Computed values

According to PBE+D3(BJ), Al_Sn (site 2 of 3) in Sn3Ge3N8 (Pm, #6) (site fraction 1/6) (remark: doubtful: it includes the strain energy of another functional's geometry) has a ΔE_sub of -2.6 eV.